DFT results

Cu<sub>3</sub>CsS<sub>2</sub> (space group P-3m1) / r2SCAN+rVV10 / elastic constant C<sub>11</sub> 42.7 GPa / elastic constant C<sub>12</sub> 13.4 GPa / elastic constant C<sub>13</sub> 17.3 GPa / elastic constant C<sub>33</sub> 21.1 GPa / elastic constant C<sub>44</sub> 19.1 GPa / elastic constant C<sub>14</sub> -12.6 GPa
AuCu3-type Sn<sub>3</sub>Gd / r²SCAN / K<sub>0</sub> 62 GPa
La6In2Ga (space group P-62m) / r²SCAN / avg. Bader vol. (La) 30.1 Å3 / avg. Bader vol. (In) 42.1 Å3 / avg. Bader vol. (Ga) 35.4 Å3
Y2RhAuC (space group P4/mmm) / r²SCAN / ΔH<sub>f</sub> -0.74 eV atom⁻¹
Np<sub>3</sub>PbK<sub>2</sub>S<sub>8</sub> (space group R3m) / r2SCAN+rVV10 / electron mass m* in the basal (ab) plane 20 m_e / effective mass of electrons along the crystallographic c axis 12 m_e
ZnCrSF5 (space group P1) / r2SCAN+U / F 2p orbital occupancy per atom 5.6 / centroid of the occupied F 2p PDOS (E<sub>VBM</sub> = 0) -4.43 eV
HfCdTeO<sub>6</sub> (space group P-31c) / r2SCAN shifted to the HSE06 gap / long-wavelength refractive index 1.94 / ion-clamped dielectric constant 3.76 / refractive index at a wavelength of 589 nm 1.97 / Δn (long-wavelength limit) 0.105 / birefringence at 589 nm 0.111 / Abbe's number 38
Li2PaUN4 (space group I-4m2) / r²SCAN / nearest-neighbour Li–N distance 2.24 Å / nearest-neighbour U–N distance 2.24 Å / nearest-neighbour Pa–N distance 2.26 Å
holmium diboride (space group P6/mmm) / r²SCAN / ΔH<sub>f</sub> -0.69 eV atom⁻¹
Ti6Ni7Ga16 (space group Fm-3m) / r²SCAN / real relative permittivity (n² − k²) at 633 nm 3.5 / Im(ε) at 633 nm 28
K2WBr2Cl4 (space group I4/m) / r2SCAN+U+rVV10 / in-plane (ab) hole effective mass 11 m_e / m<sub>h</sub>* along c 18 m_e
C<sub>3</sub>H<sub>14</sub>F<sub>5</sub>N (space group P-1) / r2SCAN+rVV10 / ⟨q<sub>Bader</sub>⟩(C) 0.26 e / ⟨q<sub>Bader</sub>⟩(H) 0.30 e / ⟨q<sub>Bader</sub>⟩(N) -1.08 e / ⟨q<sub>Bader</sub>⟩(F) -0.79 e